Calculated properties

InS (space group Fm-3m) (at 1.5 GPa) was studied in DFT-HSE06, where its mean density of states in a window of roughly ±0.2 eV centred on E_F equals 0.413 states/eV per atom and its ⟨v_F⟩ equals 9.038 10⁵ m/s.